Relaxed structures from a DFT study of WC (P-6m2); WC-type structure, in biaxial tension in (0001)

They can include metastable forms, forms that only their symmetry keeps from distorting, and reference structures, such as a clean host or a free molecule. Many lattices were held, and may come from another functional.

The crystal (WC), relaxed in r2SCAN with its biaxial tensile strain held at 0.8% and its other strains free:
{"group": "P-6m2", "cell": {"a": 2.935, "c": 2.828}, "sites": [["C", "1d", "1/3", "2/3", 0.5], ["W", "1a", 0, 0, 0]]}

The crystal (WC), relaxed in r2SCAN with its biaxial tensile strain held at 2% and its other strains free:
{"group": "P-6m2", "cell": {"a": 2.97, "c": 2.816}, "sites": [["C", "1d", "1/3", "2/3", 0.5], ["W", "1a", 0, 0, 0]]}

The crystal (WC), relaxed in r2SCAN with its biaxial tensile strain held at 4% and its other strains free:
{"group": "P-6m2", "cell": {"a": 3.028, "c": 2.799}, "sites": [["C", "1d", "1/3", "2/3", 0.5], ["W", "1a", 0, 0, 0]]}

The crystal (WC), relaxed in r2SCAN with its biaxial tensile strain held at 6% and its other strains free:
{"group": "P-6m2", "cell": {"a": 3.087, "c": 2.784}, "sites": [["C", "1d", "1/3", "2/3", 0.5], ["W", "1a", 0, 0, 0]]}

The crystal (WC), relaxed in r2SCAN with its biaxial tensile strain held at 8% and its other strains free:
{"group": "P-6m2", "cell": {"a": 3.145, "c": 2.769}, "sites": [["C", "1d", "1/3", "2/3", 0.5], ["W", "1a", 0, 0, 0]]}

The crystal (WC), relaxed in r2SCAN with its biaxial tensile strain held at 10% and its other strains free:
{"group": "P-6m2", "cell": {"a": 3.203, "c": 2.755}, "sites": [["C", "1d", "1/3", "2/3", 0.5], ["W", "1a", 0, 0, 0]]}

The crystal (WC), relaxed in r2SCAN with its biaxial tensile strain held at 12% and its other strains free:
{"group": "P-6m2", "cell": {"a": 3.261, "c": 2.742}, "sites": [["C", "1d", "1/3", "2/3", 0.5], ["W", "1a", 0, 0, 0]]}

The crystal (WC), relaxed in r2SCAN with its biaxial tensile strain held at 14% and its other strains free:
{"group": "P-6m2", "cell": {"a": 3.319, "c": 2.73}, "sites": [["C", "1d", "1/3", "2/3", 0.5], ["W", "1a", 0, 0, 0]]}

The crystal (WC), relaxed in r2SCAN with its biaxial tensile strain held at 16% and its other strains free:
{"group": "P-6m2", "cell": {"a": 3.378, "c": 2.718}, "sites": [["C", "1d", "1/3", "2/3", 0.5], ["W", "1a", 0, 0, 0]]}

The crystal (WC), relaxed in r2SCAN with its biaxial tensile strain held at 20% and its other strains free:
{"group": "P-6m2", "cell": {"a": 3.494, "c": 2.68}, "sites": [["C", "1d", "1/3", "2/3", 0.5], ["W", "1a", 0, 0, 0]]}

The crystal (WC), relaxed in r2SCAN with its biaxial tensile strain held at 22% and its other strains free:
{"group": "P-6m2", "cell": {"a": 3.552, "c": 2.638}, "sites": [["C", "1d", "1/3", "2/3", 0.5], ["W", "1a", 0, 0, 0]]}

The crystal (WC), relaxed in r2SCAN with its biaxial tensile strain held at 18% and its other strains free:
{"group": "P-6m2", "cell": {"a": 3.436, "c": 2.7}, "sites": [["C", "1d", "1/3", "2/3", 0.5], ["W", "1a", 0, 0, 0]]}

The crystal (WC), relaxed in PBEsol with its biaxial tensile strain held at 0.8% and its other strains free:
{"group": "P-6m2", "cell": {"a": 2.923, "c": 2.819}, "sites": [["C", "1d", "1/3", "2/3", 0.5], ["W", "1a", 0, 0, 0]]}

The crystal (WC), relaxed in PBEsol with its biaxial tensile strain held at 2% and its other strains free:
{"group": "P-6m2", "cell": {"a": 2.957, "c": 2.807}, "sites": [["C", "1d", "1/3", "2/3", 0.5], ["W", "1a", 0, 0, 0]]}

The crystal (WC), relaxed in PBEsol with its biaxial tensile strain held at 4% and its other strains free:
{"group": "P-6m2", "cell": {"a": 3.015, "c": 2.789}, "sites": [["C", "1d", "1/3", "2/3", 0.5], ["W", "1a", 0, 0, 0]]}

The crystal (WC), relaxed in PBEsol with its biaxial tensile strain held at 6% and its other strains free:
{"group": "P-6m2", "cell": {"a": 3.073, "c": 2.772}, "sites": [["C", "1d", "1/3", "2/3", 0.5], ["W", "1a", 0, 0, 0]]}

The crystal (WC), relaxed in PBEsol with its biaxial tensile strain held at 8% and its other strains free:
{"group": "P-6m2", "cell": {"a": 3.131, "c": 2.756}, "sites": [["C", "1d", "1/3", "2/3", 0.5], ["W", "1a", 0, 0, 0]]}

The crystal (WC), relaxed in PBEsol with its biaxial tensile strain held at 10% and its other strains free:
{"group": "P-6m2", "cell": {"a": 3.189, "c": 2.741}, "sites": [["C", "1d", "1/3", "2/3", 0.5], ["W", "1a", 0, 0, 0]]}

The crystal (WC), relaxed in PBEsol with its biaxial tensile strain held at 12% and its other strains free:
{"group": "P-6m2", "cell": {"a": 3.247, "c": 2.728}, "sites": [["C", "1d", "1/3", "2/3", 0.5], ["W", "1a", 0, 0, 0]]}

The crystal (WC), relaxed in PBEsol with its biaxial tensile strain held at 14% and its other strains free:
{"group": "P-6m2", "cell": {"a": 3.305, "c": 2.715}, "sites": [["C", "1d", "1/3", "2/3", 0.5], ["W", "1a", 0, 0, 0]]}

The crystal (WC), relaxed in PBEsol with its biaxial tensile strain held at 16% and its other strains free:
{"group": "P-6m2", "cell": {"a": 3.363, "c": 2.701}, "sites": [["C", "1d", "1/3", "2/3", 0.5], ["W", "1a", 0, 0, 0]]}

The crystal (WC), relaxed in PBEsol with its biaxial tensile strain held at 20% and its other strains free:
{"group": "P-6m2", "cell": {"a": 3.479, "c": 2.662}, "sites": [["C", "1d", "1/3", "2/3", 0.5], ["W", "1a", 0, 0, 0]]}

The crystal (WC), relaxed in PBEsol with its biaxial tensile strain held at 22% and its other strains free:
{"group": "P-6m2", "cell": {"a": 3.537, "c": 2.618}, "sites": [["C", "1d", "1/3", "2/3", 0.5], ["W", "1a", 0, 0, 0]]}

The crystal (WC), relaxed in PBEsol with its biaxial tensile strain held at 18% and its other strains free:
{"group": "P-6m2", "cell": {"a": 3.421, "c": 2.683}, "sites": [["C", "1d", "1/3", "2/3", 0.5], ["W", "1a", 0, 0, 0]]}

The crystal (WC), relaxed in RPBE with its biaxial tensile strain held at 0.8% and its other strains free:
{"group": "P-6m2", "cell": {"a": 2.957, "c": 2.849}, "sites": [["C", "1d", "1/3", "2/3", 0.5], ["W", "1a", 0, 0, 0]]}

The crystal (WC), relaxed in RPBE with its biaxial tensile strain held at 2% and its other strains free:
{"group": "P-6m2", "cell": {"a": 2.992, "c": 2.838}, "sites": [["C", "1d", "1/3", "2/3", 0.5], ["W", "1a", 0, 0, 0]]}

The crystal (WC), relaxed in RPBE with its biaxial tensile strain held at 4% and its other strains free:
{"group": "P-6m2", "cell": {"a": 3.051, "c": 2.82}, "sites": [["C", "1d", "1/3", "2/3", 0.5], ["W", "1a", 0, 0, 0]]}

The crystal (WC), relaxed in RPBE with its biaxial tensile strain held at 6% and its other strains free:
{"group": "P-6m2", "cell": {"a": 3.109, "c": 2.804}, "sites": [["C", "1d", "1/3", "2/3", 0.5], ["W", "1a", 0, 0, 0]]}

The crystal (WC), relaxed in RPBE with its biaxial tensile strain held at 8% and its other strains free:
{"group": "P-6m2", "cell": {"a": 3.168, "c": 2.789}, "sites": [["C", "1d", "1/3", "2/3", 0.5], ["W", "1a", 0, 0, 0]]}

The crystal (WC), relaxed in RPBE with its biaxial tensile strain held at 10% and its other strains free:
{"group": "P-6m2", "cell": {"a": 3.227, "c": 2.775}, "sites": [["C", "1d", "1/3", "2/3", 0.5], ["W", "1a", 0, 0, 0]]}

The crystal (WC), relaxed in RPBE with its biaxial tensile strain held at 12% and its other strains free:
{"group": "P-6m2", "cell": {"a": 3.285, "c": 2.762}, "sites": [["C", "1d", "1/3", "2/3", 0.5], ["W", "1a", 0, 0, 0]]}

The crystal (WC), relaxed in RPBE with its biaxial tensile strain held at 14% and its other strains free:
{"group": "P-6m2", "cell": {"a": 3.344, "c": 2.751}, "sites": [["C", "1d", "1/3", "2/3", 0.5], ["W", "1a", 0, 0, 0]]}

The crystal (WC), relaxed in RPBE with its biaxial tensile strain held at 16% and its other strains free:
{"group": "P-6m2", "cell": {"a": 3.403, "c": 2.738}, "sites": [["C", "1d", "1/3", "2/3", 0.5], ["W", "1a", 0, 0, 0]]}

The crystal (WC), relaxed in RPBE with its biaxial tensile strain held at 20% and its other strains free:
{"group": "P-6m2", "cell": {"a": 3.52, "c": 2.701}, "sites": [["C", "1d", "1/3", "2/3", 0.5], ["W", "1a", 0, 0, 0]]}

The crystal (WC), relaxed in RPBE with its biaxial tensile strain held at 22% and its other strains free:
{"group": "P-6m2", "cell": {"a": 3.579, "c": 2.663}, "sites": [["C", "1d", "1/3", "2/3", 0.5], ["W", "1a", 0, 0, 0]]}

The crystal (WC), relaxed in RPBE with its biaxial tensile strain held at 18% and its other strains free:
{"group": "P-6m2", "cell": {"a": 3.461, "c": 2.721}, "sites": [["C", "1d", "1/3", "2/3", 0.5], ["W", "1a", 0, 0, 0]]}
